First-principles data

When a C atom (bonded to H and 2 C; one of 4 alike) of intact adsorbed benzotriazole on am-HfO₂ with a surface OH concentration of 6.7 per nm² (surface coverage 0.84 nm⁻²) is calculated with PBEsol ΔSCF on r2SCAN+rVV10 geometries (remark: its lab check passed, but had no case like this; one small patch, and a learned potential made the glass), the C 1s core-level binding energy (CLBE, from the surface's pre-adsorption vacuum level, aligned to one measured peak) is 289.82 eV.
We ran DFT-HSE06 on a germanium substitutional on silicon (Ge_Si) in low quartz (silica) (q = -1, S = 1/2, approximately C1 symmetry) (remark: a lower, rearranged state exists) and found that its total spin population on the Ge atoms is 0.45 electrons, its total spin population on the O atoms is 0.53 electrons and its total spin population on the Si atoms is 0.02 electrons.
When an ordered monolayer of the thiol C10H5F17S (R-SH → RS* + H*, R = 1H,1H,2H,2H-perfluorodecyl, H* on a surface anion) on adsorbate-free α-Al₂O₃(0001) (2.04 molecules/nm², 2 per cell) is calculated with optB88-vdW on rev-vdW-DF2 geometries (remark: this kind of calculation missed its lab check; such changes were mostly too negative; a surface atom has sunk, which raises the work function, and another form may be as low), the ΔΦ (vacuum level shift, no band bending) is 0.57 eV.
We ran LC-ωPBE-D3(BJ)/SMD//B3LYP-D4 on the breaking of the silicon-silicon bond in SiH₂(OH)-SiH₃ (a molecular model of silicon) by the HF₂⁻ ion in water (3 added explicit waters, c(etchant) = 1 mol/L, along the associative path) (remark: this method missed its lab check; the change with temperature is unreliable) and found that its decadic logarithm of the Eyring–Polanyi rate per bond in s⁻¹ at 80 °C with etchant at 1 mol dm⁻³ is -0.5.
When the etch step (*N)3Si(NH2) + HF(g) + H2O(g) → (*N)3SiF + H2O(g) + NH3(g) (HF replacing NH2, with H2O as the proton's relay) on NH₂/NH-terminated a-Si₃N₄ (4.3 NH₂ nm⁻², 4.3 NH nm⁻²) (at the silicon atom originally bound to nitrogen at 1.72, 1.75, 1.77 and 1.77 Å, with the 1.72 Å bond being cleaved, 1.16 nm² slab model) is calculated with RPBE//r2SCAN+rVV10 (remark: not checked against measurements; one patch of a glass that a learned potential made; one site of one small amorphous model; the surface is metastable, as it has a lower form), the simultaneous adsorption energy of both reactant molecules (below zero when bound) is -0.73 eV.
When single Sb atom on freestanding 1H-TaS₂ monolayer with one S vacancy in the top S layer is calculated with r2SCAN+rVV10 on rev-vdW-DF2 geometries (remark: this method missed its lab check; noisy, as this method makes the sheet falsely magnetic), the maximum binding energy over all sites, relative to the free atom (positive = bound) is 2.48 eV, the relative energy of the permeation transition state (reference: isolated atom) is 1.38 eV, the ΔE at the most stable site, relative to an adatom on the defect-free sheet is -0.67 eV and the energy difference between the penetration transition state and an adatom on the pristine sheet, positive if the transition state is higher is 3.19 eV.
When the reaction CH3* + H* → CH4(g) (recombinative desorption) at two bonded surface atoms (Al-CH3 and N-H) on otherwise clean (101̄0)-oriented GaN surface (surface cell area 1.32 nm²) is calculated with rev-vdW-DF2//r2SCAN+rVV10 (remark: r2SCAN+rVV10 missed its lab check on barriers), the forward activation energy is 1.86 eV.
We ran a collision-limit estimate on ωB97M-V//PBE0-D3(BJ) on the gas-phase reaction GaMe2(iPr) → GaMe2 + iPr (remark: not checked against measurements) and found that its common logarithm of an upper bound on the high-pressure-limit rate constant in s⁻¹ at 200 °C is -11.4, its common logarithm of an upper bound on the high-pressure-limit rate constant in s⁻¹ at 300 °C is -6.1 and its common logarithm of an upper bound on the high-pressure-limit rate constant in s⁻¹ at 400 °C is -2.4.
We ran DD-RSH-CAM on Cl on N's site in Si2ON2 (Cmc21) and found that its nearest-neighbor Cl-Si distance (charge state -2) is 2.54 Å and its magnitude of the Cl displacement from its lattice site for defect charge -2 is 2.27 Å.
When an In atom (neighbours O at 2.06, 2.12, 2.12, 2.26, 2.36 and 2.58 Å; nearest metal Zn at 2.92 Å) in amorphous In-Zn-O with In:Zn = 5:1 (defect-free, melt-quenched sample 1) is calculated with DFT-r2SCAN (remark: not checked against measurements; a learned potential made the glass), the In 1s XPS binding energy shift (initial-state approximation) referenced to the mean of all In sites in the defect-free film is 0.35 eV.
When an O atom (bonded to 3 In at 2.10 to 2.15 Å) in amorphous In-Ga-Zn oxide (In:Ga:Zn = 4:1:1) (defect-free, quenched sample 1) is calculated with HSE06 on r2SCAN geometries (remark: such values missed their lab check; a learned potential made the glass), the NQCC C_Q for ¹⁷O is 5.88 MHz.
We ran r2SCAN+rVV10 on H-adsorbed Ir(111) (θ = 5.2 H/nm², initially adsorbate-free surface) (surface unit cell of 0.76 nm²) (remark: this method missed its lab check on level shifts) and found that its work function is 5.58 eV and its work-function difference, modified minus unmodified surface is -0.07 eV.
When a Si atom (bonded to 1 H at 1.50 Å and 4 N at 1.78 to 1.91 Å; bonded to the added H; 1.5 Å into the amorphous Si3N4 from the interface) at interstitial H (charge -1; 1.1 Å into the amorphous Si3N4 from the interface) in a stack of Si₃N₄ layer on the (001) surface of silicon is calculated with HSE06 ΔSCF (remark: atoms' shifts narrowly missed their lab check; one small model of the interface; the frozen core made Si's shifts 12% too large in test molecules), the Si 2p BE shift vs. the same atom without the defect is -1.23 eV.
When a surface Ta atom (bonded to 6 N; 2.9 Å below the surface's top heavy atom; one of 12 alike) of bare θ-TaN(0001), ending in Ta is calculated with RPBE ΔSCF on r2SCAN+rVV10 geometries (remark: its lab check passed, but had no case like this), the Ta 4f7/2 chemical shift referenced to the substrate's own Ta 4f7/2 line is -0.16 eV.
When a Zn atom (bonded to 4 O; 3.89 Å from the defect) (the higher in coupling of 2 such) at interstitial H (charge +1; as a hydroxyl; nearest metals Zn at 2.6 Å, Zn at 2.7 Å, Zn at 2.8 Å, Zn at 3.0 Å and Zn at 3.0 Å) in amorphous Ga-Zn-O with Ga:Zn = 1:5 is calculated with HSE06 on r2SCAN geometries (remark: such values missed their lab check; a learned potential made the glass; includes a lasting rearrangement of the glass), the ⁶⁷Zn quadrupolar coupling constant C_Q is 18.0 MHz.
We ran RPBE//rev-vdW-DF2 on the loss of one O atom from adsorbed OSiO to the Mo(110) surface, leaving SiO* and O* (remark: not checked against measurements) and found that its reaction energy with each species adsorbed separately is -0.72 eV.
We ran HSE06+rVV10 on r2SCAN+rVV10 geometries on 1T-HfSe₂ monolayer, free-standing, with adjacent upper-face and lower-face Se vacancies at minimum separation and one Sb atom (remark: the same calculation in r2SCAN+rVV10 missed its lab check; may not be converged; the empty opening is metastable) and found that its maximum binding energy over all sites, relative to the free atom (positive = bound) is 4.84 eV, its relative energy of the permeation transition state (reference: isolated atom) is -3.07 eV, its ΔE at the most stable site, relative to an adatom on the defect-free sheet is -4.31 eV and its energy difference between the penetration transition state and an adatom on the pristine sheet, positive if the transition state is higher is -2.54 eV.
We ran optB86b-vdW on a 5-layer stack of WS2 in AbA CaC AcA BaB AbA stacking (sites lettered from the bottom, anions in capitals) (remark: not checked against measurements) and found that its lattice constant (fixed at the monolayer value) is 3.168 Å, its interlayer binding energy per interface is 25.25 meV Å⁻², its potential step (top vacuum minus bottom vacuum) is 115.0 mV and its 2D electric polarization along the upward surface normal is 1.018 pC/m.
We ran HSE06 on r2SCAN+rVV10 geometries on Sc-doped wurtzite GaN with Sc on 50% of cation sites ((0001) thin film, in-plane biaxial strain -1%, one Ga₂₄Sc₂₄N₄₈ quasirandom supercell, homogeneous ferroelectric switching along the path through the planar h-BN-like configuration) (remark: not checked against measurements) and found that its energy barrier to polarisation reversal, ΔEb is 238.8 meV per formula unit.
When the aqueous conversion of [In(C6H4O2)(H2O)4]⁺ (octahedral, singlet, ligand bound by 2 phenolic O) to [In(C6H5O2)(OH)(H2O)3]⁺ (octahedral, singlet, ligand bound by 1 phenolic O and 1 phenolic OH, protonated at coordinated phenolic O) (balanced by liquid water; ligand, in any protonation state: catecholate) is calculated with r2SCAN-D4/SMD//B3LYP-D4 with no outer waters (remark: not checked against measurements), the standard free energy change ΔG° at 25 °C is 25.6 kJ mol⁻¹.
We ran ωB97X-D3(BJ) on the gas-phase ligand exchange ScBr3 + Al(CH3)3 → Sc(CH3)Br2 + Al(CH3)2Br and found that its 298 K reaction entropy at 1 bar is 27.2 J/(mol K) and its zero-point energy correction to the reaction enthalpy is -2.7 kJ mol⁻¹.
We ran HSE06 on r2SCAN geometries on an In atom (bonded to 5 O; to 6 O without the defect; 3.64 Å from the defect) at an O vacancy holding one H (charge +1; as H on metal; the missing O was bonded to 2 In and 1 Ga; nearest metals Ga at 1.8 Å, In at 2.6 Å, In at 2.6 Å, Ga at 2.9 Å and In at 3.6 Å) in amorphous In-Ga-O with In:Ga = 3:1 (remark: such values missed their lab check, which had only other elements; a learned potential made the glass; the sign means little, as η is near 1) and found that its quadrupole coupling constant C_Q of ¹¹⁵In is 302 MHz.
We ran DLPNO-CCSD(T)/CBS//B3LYP-D4 plus ωB97M-V/SMD solvation with no outer waters and a literature proton hydration energy on the aqueous equilibrium [Ga(NH3)3(H2O)3]³⁺ ⇌ [Ga(NH3)3(OH)(H2O)2]²⁺ + H⁺ (remark: the same calculation in ωB97M-V/SMD missed its lab check; the method's mean absolute error on like measurements is 4.4 log units) and found that its −log₁₀ Ka (T = 25 °C) is -1.0.
We ran PBE0-D3(BJ)/SMD//B3LYP-D4 on the aqueous cleavage of the Si-Si bond of SiH3-SiH3 (a cluster model of silicon) by F⁻ with NH4⁺ (with 3 extra water molecules treated explicitly, 1 mol L⁻¹ preassembled etchant, via an associative pathway) (remark: this method missed its lab check; rough, as its top isn't a saddle) and found that its Gibbs free energy barrier at 25 °C (largest rise from the reactants or any preceding minimum) is 103.1 kJ mol⁻¹ and its log10(k_Eyring/s⁻¹) per bond at 25 °C with 1 mol/L pre-associated etchant is -5.3.